DFT results

Within r2SCAN+rVV10, C18H48Si4Sn (R3) is found to have a C–H nearest-neighbor distance of 1.09 Å, a Si–C nearest-neighbor distance of 1.88 Å, a Sn–C nearest-neighbor distance of 2.19 Å and a shortest Si–Si distance of 2.35 Å.

Within r2SCAN meta-GGA, monoclinic Mg3ZrTi2N6 (C2/m) is found to have a Ti–N nearest-neighbor distance of 2.10 Å, a Mg–N nearest-neighbor distance of 2.17 Å and a Zr–N nearest-neighbor distance of 2.18 Å.

Within r2SCAN meta-GGA, orthorhombic Mn3FeP2 (Pmc21) is found to have a Fe–P nearest-neighbor distance of 2.25 Å and a Mn–P nearest-neighbor distance of 2.27 Å.

tetragonal BaPt4Ge4 (I4/m) was studied in r2SCAN meta-GGA, where its Pt–Ge nearest-neighbor distance equals 2.47 Å and its Ba–Pt nearest-neighbor distance equals 3.39 Å.

Within r2SCAN meta-GGA, tetragonal Ba4SnF10 (I4/m) is found to have a Sn–F nearest-neighbor distance of 2.56 Å and a Ba–F nearest-neighbor distance of 2.66 Å.

Within r2SCAN+U+rVV10, triclinic TlIn2TiBr6 (P-1) is found to have a Ti–Br nearest-neighbor distance of 2.56 Å, an In–Br nearest-neighbor distance of 3.12 Å and a Tl–Br nearest-neighbor distance of 3.24 Å.

LaY2In (I-4m2) was studied in r2SCAN meta-GGA, where its La–Y nearest-neighbor distance equals 3.44 Å and its Y–In nearest-neighbor distance equals 3.44 Å.

beta-brass (CuZn) (Pm-3m) was studied in r2SCAN meta-GGA, where its Cu–Zn nearest-neighbor distance equals 2.53 Å.

tetragonal ordered GdOI0.5Cl0.5 (P4mm) was studied in r2SCAN+rVV10, where its Gd–O nearest-neighbor distance equals 2.26 Å, its Gd–Cl nearest-neighbor distance equals 3.07 Å and its Gd–I nearest-neighbor distance equals 3.36 Å.

orthorhombic Mn2CuZn12 (Pmmm) was studied in r2SCAN meta-GGA, where its shortest Zn–Zn distance equals 2.42 Å, its Cu–Zn nearest-neighbor distance equals 2.48 Å and its shortest Mn–Mn distance equals 2.73 Å.

Within r2SCAN meta-GGA, monoclinic Na2Mn2TiS6 (C2/m) is found to have a Mn–S nearest-neighbor distance of 2.36 Å, a Ti–S nearest-neighbor distance of 2.40 Å and a Na–S nearest-neighbor distance of 2.80 Å.

monoclinic C7H15BrN2O (P21) was studied in r2SCAN+rVV10, where its H–O nearest-neighbor distance equals 0.98 Å, its C–H nearest-neighbor distance equals 1.09 Å, its C–N nearest-neighbor distance equals 1.16 Å and its H–Br nearest-neighbor distance equals 2.22 Å.